Ta at the Σ7 (321)/[-111] symmetric tilt GB in bcc Mo, one solute atom per 0.93 nm² | r2SCAN (remark: only its sign was checked against measurements) | Rice-Wang ΔW_sep per solute, most favorable free-surface site on either side of the fracture (< 0 embrittling) 0.19 eV | segregation-induced change in ideal work of fracture per unit area, solute at its most stable site on either fracture surface 0.03 J/m2